crystal; space group; system; functional; distance between the In-As neighbours that the load stretches most (at 38.5% shear strain) [Å]; distance between the In-As neighbours that the load stretches most (at 42% shear strain) [Å]; distance between the In-As neighbours that the load stretches most (at 45.5% shear strain) [Å]; distance between the In-As neighbours that the load stretches most (at 49% shear strain) [Å]
cubic InAs; F-43m, #216; (111)[11-2] shear superimposed on a constant hydrostatic tensile stress of 2 GPa, other stress components relaxed, stress and strain relative to the hydrostatic state; DFT-r2SCAN; 2.770; 2.782; 2.792; 2.803